Calculated properties

## bare, unpassivated (-111) surface of the monoclinic polymorph of ZrO2, surface Zr atom (bonded to 6 O and H; 0.9 Å below the adsorbate-free surface's top heavy atom) beside intact adsorbed SiHCl3, adsorption density 0.75 nm⁻²
r2SCAN+rVV10 results
remark: at best metastable, as a reacted form is lower
length of the shortest zirconium–oxygen bond: 2.01 Å
max. Zr-O bond distance: 2.44 Å
bond length d(Zr-H): 2.10 Å